Simulation summary

Calculations on TaNbN2 [P-6m2] with r2SCAN meta-GGA yield a lowest Γ-point phonon frequency excluding acoustic modes (imaginary reported as negative) of 180.4 cm⁻¹.
Calculations on zircon-type LuVO4 with DFT (PBEsol) yield a formation enthalpy of -3.07 eV/atom.